## amorphous InGaZnO4 (cooled at 270 K/ps), O atom (bonded to 3 In and 1 Ga at 1.89 to 2.27 Å), defect-free, quenched sample 5
LAK on r2SCAN geometries results
remark: such values missed their lab check; a learned potential made the glass; the sign means little, as η is near 1
¹⁷O quadrupole coupling constant (C_Q): 1.89 MHz